Calculated properties

## Ta–N bond-breaking step in wet etching of surface-oxidized tantalum nitride by aqueous HF with H3O⁺ (TaO(OH)2-NHTaO(OH)2 cluster), 1 M pre-complexed etchant, +3 explicit H2O, new metal-ligand bond forms first
ωB97M-V/SMD//B3LYP-D4 results
remark: this method missed its lab check; includes the metal's uptake of water; the metal may hold too few waters; forms with a further bridge, which can be much lower, were left out
electronic energy of the pre-reaction complex with respect to the separated reactants: -199.8 kJ mol⁻¹
TS1 electronic energy relative to infinitely separated reactants (Ta-F bond forming, H transferring): -189.7 kJ mol⁻¹
ΔE_el of the intermediate vs. separated reactants (scissile bond intact, new non-aqua ligand on the metal): -265.8 kJ mol⁻¹
second-step (Ta–N bond scission) transition-state electronic energy relative to the reactants at infinite separation: -206.3 kJ mol⁻¹
relative electronic energy of the product complex (separated reactants set to zero): -309.2 kJ mol⁻¹

## 4H-SiC(0001), with one H on each top Si atom, after adsorbing 1.0 O per nm², reaction 1/2 O2(g) → O(surface), periodic surface cell, 0.98 nm² in area
rev-vdW-DF2//r2SCAN+rVV10 results
remark: r2SCAN+rVV10 missed its lab check on metals; on the hexagonally stacked one of this polytype's two terraces
mean energy change of the reaction on going from zero to this coverage: -3.30 eV

## dissociative electron ionisation of an isolated SiH3(NSi2H6) molecule giving neutral SiH2(NSi2H6), H⁺ and 2 outgoing electrons
B2GP-PLYP-D3(BJ)//ωB97X-D3(BJ) results
remark: not checked against measurements
reaction threshold energy from thermochemistry at 0 K: 17.36 eV

## Al(CH3)2BrCl(a) → Al(CH3)2Cl(a) + Br(a) on Al3Sc(111)-Al/Sc
RPBE//rev-vdW-DF2 results
remark: this method puts whole depositions too far uphill
reaction energy for separately adsorbed reactants and products: -0.31 eV

## ZrSiO4 in non-crystalline form, reaction Zr-O + H2O → Zr-OH + H-O of one molecule with one Zr-O bond, for cleavage of one 2.09 Å bond selected for a low transition-state energy, where the attacked Zr has 5 O neighbors and the departing O has 3 Zr neighbors, with angles of 98° and 149° to the bond at that O
r2SCAN on r2SCAN+rVV10 geometries results
remark: barely checked against measurements; a learned potential made the glass; other bonds change too; probably about 0.2 eV too low, to judge by coupled cluster on molecules; the search is unsure in glasses with a metal; the attacked bond doesn't fully break
transition-state energy relative to the gas-phase molecule and pristine glass: -0.75 eV
activation energy relative to the molecule's lowest-energy state next to the bond: 0.40 eV

## a shorted capacitor of wurtzite Al0.67Sc0.33N (0001) between Mo(110) electrodes, 8 cation planes thick, ordered alloy with zigzag chains of the rarer cation, bcc Mo strained to fit the film, abrupt single-domain model, with 1 N added for each outermost cation at its top interface, polarized toward the top interface, at the interface that the polarization points away from
r2SCAN+rVV10 results
remark: not checked against measurements
areal density of Sc(film)–Mo(electrode) contacts: 15.7 per nm²
shortest Sc(film)–Mo(electrode) distance: 2.76 Å
average Sc(film)–Mo(electrode) bond length: 3.29 Å

## interstitial H in amorphous In-Ga oxide (In:Ga = 1:1), 180-atom sample no. 6
r²SCAN results
remark: a learned potential made the glass; not checked against measurements
mean relative energy of all O-site configurations vs. the lowest-energy structure found, charge +1: 0.85 eV
site-to-site energy standard deviation over all O sites, charge +1: 0.36 eV

## α-quartz SiO2 (P3221), Al on Si's site next to interstitial F, charge +1, spin 1/2, about C1 symmetry
PBEsol on HSE06 geometries results
remark: a lower, rearranged state exists; HSE06, which gave the structure, may spread the hole too far
sum of Al atomic spin populations: -0.01 electrons
sum of F atomic spin populations: 0.00 electrons
sum of O atomic spin populations: 1.02 electrons
sum of Si atomic spin populations: -0.01 electrons

## amorphous In-Zn oxide (In:Zn = 1:1), O atom (bonded to 2 In and 2 Zn at 1.94 to 2.14 Å), defect-free, quenched sample 1
r2SCAN with semicore states results
remark: such values missed their lab check; a learned potential made the glass
¹⁷O quadrupole coupling constant (C_Q): 2.79 MHz

## a-GaZnO (Ga:Zn = 1:5), Zn atom (bonded to 4 O at 1.95 to 2.33 Å), quenched structure 2, no defects
LAK on r2SCAN geometries results
remark: such values missed their lab check; a learned potential made the glass
nuclear quadrupole coupling constant C_Q of ⁶⁷Zn: 32.2 MHz

## Co adatom on Ir(111)
transition-state theory on PBEsol results
remark: the same calculation in r2SCAN+rVV10 missed its lab check on barriers; the prefactor is assumed, and may be tenfold off
hopping rate per path in the easiest direction at 25 °C: 7.5e+07 s⁻¹
hopping rate per path in the easiest direction at 100 °C: 9.1e+08 s⁻¹
hopping rate per path in the easiest direction at 250 °C: 1.7e+10 s⁻¹
hopping rate per path in the easiest direction at 400 °C: 9.3e+10 s⁻¹

## TaFCl3⁻ formation by electron attachment to gas-phase TaFCl4 with loss of a neutral chlorine atom
ωB97M-V//ωB97X-D3(BJ) results
remark: not checked against measurements; far from the other functionals; spin-contaminated
reaction threshold energy from thermochemistry at 0 K: 1.76 eV

## heavily doped InAs (F-43m) with 3.12% substitution of As by Te ([Te] = 5.6×10²⁰ cm⁻³), ordered doping with neutral centers, lattice parameters constrained to undoped r2SCAN+rVV10 values, excluding spin-orbit coupling
HSE06 on r2SCAN geometries results
remark: not checked against measurements
Fermi level relative to the conduction band minimum in the rigid-band model of the undoped host with the same number of electrons: 1.359 eV
D(E_F) for rigid bands of the pure host at matched electron density: 3e+21 per eV per cm³

## SiIOCH(CH2N(CH3)2)(CH3) adsorbed on Si-terminated NiSi2(111)
RPBE//rev-vdW-DF2 results
remark: the same calculation in rev-vdW-DF2 missed its lab check
formation energy (against CH4(g), NH3(g), H2O(g), SiH4(g), HI(g) and H2(g)): 4.93 eV

## the gas-phase reaction TeH(OEt) → Te + EtOH
transition-state theory on CCSD(T)//PBE0-D3(BJ) results
remark: not checked against measurements; the products need a change of spin
decadic logarithm of k∞ in s⁻¹ at a temperature of 200 °C: -4.2
decadic logarithm of k∞ in s⁻¹ at a temperature of 300 °C: -1.2
decadic logarithm of k∞ in s⁻¹ at a temperature of 400 °C: 0.9

## [In(C3H7NO2)(OH)(H2O)4]2+ (solvent: water), octahedral, singlet, ligand bound by 1 carboxyl O, protonated at amine N; ligand, in any protonation state: β-alaninate
ωB97M-V/SMD//B3LYP-D4 with no outer waters results
Wiberg bond order between indium and the coordinated carboxyl oxygen: 0.37
Wiberg index W_In–OH: 0.54
lowest In–OH2 Wiberg bond index: 0.28
maximum In–OH₂ Wiberg bond index: 0.30